Calculated properties

CHNH$_2$* → CHNH* + H* on Pt(111) / harmonic transition-state theory on RPBE//rev-vdW-DF2 / log10 of the forward rate constant in s⁻¹ (200 °C): 4.5 / log10 of the forward rate constant in s⁻¹ (300 °C): 6.1 / log10 of the forward rate constant in s⁻¹ (400 °C): 7.2 / log10 of the backward rate constant in s⁻¹ (300 °C, per site at unit coverages): 5.2
wurtzite AlN, substitutional As impurity at the N site (As$_{\mathrm{N}}$), q = +1, S = 1/2, approximately C_3v symmetry / r2SCAN on HSE06 geometries / net spin on all the Al atoms: 0.14 electrons / net spin on all the As atoms: 0.47 electrons / net spin on all the N atoms: 0.39 electrons
pristine ruthenium (0001) substrate, surface Ru atom (bonded to H and 9 Ru; level with the adsorbate-free surface's top heavy atom; one of 4 alike) beside the adsorbed product of the step Ru(dmbd)(CO)3 → C9H9O3Ru* + H* (Ru(dmbd)(CO)3 dissociates at a C-H bond of one of the diene's methyls; dmbd = 2,3-dimethylbutadiene), coverage = 0.99/nm2 / r2SCAN ΔSCF on r2SCAN+rVV10 geometries (remark: its lab check passed, but had no case like this; the product may have lower forms) / core-level Ru 3d5/2 binding energy (from the Fermi level, calibrated to one measured line): 279.64 eV / core-level Ru 3d5/2 binding-energy shift (relative to the substrate's own line): -0.36 eV / initial-state part of the Ru 3d5/2 shift (relative to the substrate's own line): -0.29 eV / final-state (screening) part of the Ru 3d5/2 shift (relative to the substrate's own line): -0.07 eV
gaseous Ta(CF3)Cl4, name: tetrachloro(trifluoromethyl)tantalum / ωB97X-D3(BJ) / Ta-C distance: 2.246 Å / shortest Ta-Cl distance (center to ligand): 2.253 Å / longest Ta-Cl distance (center to ligand): 2.288 Å / smallest C-Ta-Cl angle: 82 degrees / largest C-Ta-Cl angle: 124 degrees / smallest Cl-Ta-Cl angle: 94 degrees
the product complex of the gas-phase ligand exchange MoCl4 + AlH(CH3)2 → MoHCl3 + Al(CH3)2Cl, triplet / ωB97X-D3(BJ) / Mo-Cl distance (bond that the reaction breaks): 2.52 Å / Mo-Cl Mayer bond order (bond that the reaction breaks): 0.55 / Al-H distance (bond that the reaction breaks): 3.63 Å / Al-H Mayer bond order (bond that the reaction breaks): 0.00 / Mo-H distance (bond that the reaction forms): 1.65 Å / Mo-H Mayer bond order (bond that the reaction forms): 0.98
3C-CSi, N interstitial (N$_{\mathrm{i}}$), 3C polytype, charge 0, spin 1/2, about C2v symmetry, nucleus: Si with 4 C at 1.79 to 1.90 Å, 1.79 Å from the atom with the most spin, mean of 2 alike / PBEsol on HSE06 geometries (remark: the isotropic part lacks core polarization) / isotropic ²⁹Si hyperfine coupling a: 27.8 MHz / axial ²⁹Si hyperfine coupling b (A∥ = a + 2b): 0.70 MHz
gaseous C6H4N3 (SMILES c1ccc2c(c1)[N]N=N2) / ωB97M-V//ωB97X-D3(BJ) (remark: not checked against measurements) / adiabatic electron affinity: 3.49 eV
Ti(H$_3$SiO$_4$)(OH)$_3$(H$_2$O)$_2$(aq) = TiO(H$_3$SiO$_4$)(OH)$_2$⁻ + 2 H$_2$O + H⁺, ligand, in any protonation state: silicate / ωB97M-V/C-PCM//B3LYP-D4 with no outer waters and a literature proton hydration energy (remark: the same calculation in ωB97M-V/SMD missed its lab check) / pKa at 25 °C: 4.3
Nd-doped wurtzite AlN with Nd on 25% of cation sites, unstressed, disorder represented by a single Al$_{36}$Nd$_{12}$N$_{48}$ quasirandom cell / DFT (PBEsol) (remark: the same calculation in r2SCAN+rVV10 missed its lab check) / optical permittivity perpendicular to c: 5.97 / optical permittivity along c: 6.00
monoclinic (P21/c) HfO2 with N on 3.12% of the anion sites and compensating vacancies on 1.56% of the O sites, clamped to the polar phase's (111) plane at +2% biaxial strain, in its own lowest orientation, Hf32O61N2 cell / DFT (LDA) (remark: not checked against measurements) / shortest edge of the pseudocubic cell: 4.893 Å / middle edge of the pseudocubic cell: 5.056 Å / longest edge of the pseudocubic cell: 5.260 Å
amorphous In-Ga-Zn-O (In:Ga:Zn = 2:2:1), O atom (bonded to 3 In; to 2 In and 1 Zn without the defect; 3.79 Å from the defect) at interstitial H (charge -1; as a hydroxyl; nearest metals Ga at 2.4 Å, Zn at 2.4 Å, Ga at 2.6 Å, In at 2.8 Å and Zn at 2.9 Å) / DFT (r2SCAN) (remark: not checked against measurements; a learned potential made the glass; it may ionize in a larger cell; metals trap two of the electrons, and in HSE06 such forms are almost never as stable as charge +1; without the cell's charged background, about 0.2 eV higher per unit of positive charge; with the core hole its sign may differ) / initial-state O 1s binding-energy shift (relative to its element's mean in the defect-free film): -0.29 eV / initial-state O 1s binding-energy shift (relative to the same atom without the defect): -0.20 eV
(111) surface of silicon with one F atop every top-layer Si atom, etch step (*Si)SiF3 → *SiF + SiF2(g) (SiF2 leaving; once the site has reacted with 2 F2), A = 1.15 nm² per surface cell / HSE06-D3(BJ)//r2SCAN+rVV10 with a ωB97M-V cluster correction (remark: r2SCAN+rVV10 missed its lab check on desorption; an adsorbed atom starts beneath the surface) / reaction energy (to the separated products): 1.59 eV / desorption energy of the gaseous product: 0.38 eV